Crystal; System; Theory; Remark; Result
gaseous GeH(SMe2); name: (dimethyl sulfide)hydridogermanium; ωB97M-V//ωB97X-D3(BJ); not checked against measurements; adiabatic IE 6.17 eV
gaseous MnMe(CO)4; name: tetracarbonyl(methyl)manganese; B2GP-PLYP-D3(BJ)//ωB97X-D3(BJ); "not checked against measurements; a ground state's spin is unsure"; adiabatic IE 9.00 eV
gaseous SCl3; name: sulfur trichloride; ωB97M-V//ωB97X-D3(BJ); -; "adiabatic IE 7.86 eV; AEA 3.92 eV"
gaseous BClI; name: chloroiodoboron; PBE0-D3(BJ)//ωB97X-D3(BJ); -; adiabatic IE 7.12 eV
gaseous VOBr2; name: dibromooxovanadium; ωB97M-V//ωB97X-D3(BJ); "not checked against measurements; unsure, as CCSD(T) disagrees"; "adiabatic IE 9.87 eV; VDE of the anion 3.49 eV"
gaseous AlCl2Br; name: bromodichloroaluminium; r2SCAN-D4//ωB97X-D3(BJ); -; adiabatic IE 10.66 eV
gaseous LaMe; name: methyllanthanum; ωB97M-V//ωB97X-D3(BJ); not checked against measurements; "adiabatic IE 5.35 eV; vertical electron affinity 0.45 eV; AEA 0.53 eV"
gaseous TiF4(OH2); name: aquatetrafluorotitanium; B2GP-PLYP-D3(BJ)//ωB97X-D3(BJ); "not checked against measurements; DFT may falsely share the charge between the ion's pieces"; AIE (cation is a loosely bound fragment complex) 11.79 eV
gaseous CoH(CO)2; name: dicarbonylhydridocobalt; ωB97M-V//ωB97X-D3(BJ); not checked against measurements; adiabatic IE 7.42 eV
gaseous (CH3)3CNNH2; -; ωB97M-V//ωB97X-D3(BJ); not checked against measurements; adiabatic IE 6.54 eV
gaseous CF3O; name: trifluoromethoxy radical; r2SCAN-D4//ωB97X-D3(BJ); "not checked against measurements; DFT may falsely share the charge between the ion's pieces"; adiabatic ionization energy (the cation is much stretched) 12.74 eV
gaseous CH3OSi(CH3)2OSi(CH3)2OCH2; -; ωB97M-V//ωB97X-D3(BJ); not checked against measurements; adiabatic ionization energy (rearranged cation) 5.68 eV